Li₅AsS₄Br₂ (Amm2, no. 38) was studied in r²SCAN, where its calculated Kane energy EP of the lowest direct interband transition equals 0.00 eV.
Tl₂Ti₄O₉ (C2/m, no. 12) (gap: HSE06, wavelength: 589, thickness: 500) was studied in r²SCAN, where its calculated Kane energy EP of the lowest direct interband transition equals 0.01 eV.
yttrium titanium oxysulfide (I4/mmm, no. 139) was studied in r²SCAN, where its calculated Kane energy EP of the lowest direct interband transition equals 0.00 eV.
CuIn₃Se₅ (P1, no. 1) was studied in r²SCAN, where its calculated Kane energy EP of the lowest direct interband transition equals 1.79 eV.
Within r²SCAN, dizinc stannate (R3̄, no. 148) is found to have a calculated Kane energy EP of the lowest direct interband transition of 0.26 eV.
Within r²SCAN, NdSb₃Te₆ (R3̄m, no. 166) (remark: 4f levels left out) is found to have a calculated Kane energy EP of the lowest direct interband transition of 0.11 eV.
Within r2SCAN+D4, orthorhombic SiAs2 (Pbam) is found to have a calculated Kane energy EP of the lowest direct interband transition of 0.37 eV.
Ba₂InSbTe₅ (Pnma, no. 62) was studied in r2SCAN+rVV10, where its calculated Kane energy EP of the lowest direct interband transition equals 0.68 eV.
Within r²SCAN, Cd8Te7S (F-43m) is found to have a calculated Kane energy EP of the lowest direct interband transition of 6.39 eV.
double perovskite Sr₂YSbO₆ was studied in r²SCAN, where its calculated Kane energy EP of the lowest direct interband transition equals 0.00 eV.
aluminium molybdate (Pbcn, no. 60) was studied in r²SCAN, where its calculated Kane energy EP of the lowest direct interband transition equals 0.04 eV.
NaInSe₂ (R3̄m, no. 166) was studied in r²SCAN, where its calculated Kane energy EP of the lowest direct interband transition equals 0.00 eV.
Within r2SCAN+rVV10, Zr₃O₃N₂ (Cmcm, no. 63) is found to have a calculated Kane energy EP of the lowest direct interband transition of 1.70 eV.
Ge₄SeS₃ (P1̄, no. 2) (gap: HSE06, wavelength: 589, thickness: 500) was studied in r2SCAN+rVV10, where its calculated Kane energy EP of the lowest direct interband transition equals 0.25 eV.